First-principles data

Formula; Space group; Functional; Remark; Formation energy [eV/atom]; measured
LaSeCl; Pmmn; vdW-DF-C09; -; -2.3; -
YPt2B2C; I4/mmm, #139; r²SCAN+SOC; -; -0.7; -
InAl2N2Sb; P3m1, #156; MS1; doubtful: it includes the strain energy of another functional's geometry; -0.1; -
PbMg7S6Se2; P3m1, #156; PBEsol; -; -1.2; -
TiMnAu4Zn2; P4/mmm, #123; r²SCAN; -; -0.3; -
CaMgCu2Sb2; P-3m1, #164; LDA; -; -0.5; -
AgInSe2; P42/m, #84; LAK; -; -0.5; AgInSe2 (I-42d): formation enthalpy -241.8 kJ/mol, or -0.6265 eV/atom
Sn2W2S3Se5; P3m1, #156; r²SCAN+rVV10; -; -0.4; -
Ni5SnSb; P4/mmm, #123; PBEsol; -; -0.2; -
Ti3TaZn2C2; P3m1, #156; PBEsol; -; -0.6; -
C5H5ClIAs; P21/m; r²SCAN+D3(BJ)-ATM; -; 0.0; -
V5C6; Cmmm, #65; r²SCAN; -; 0.2; -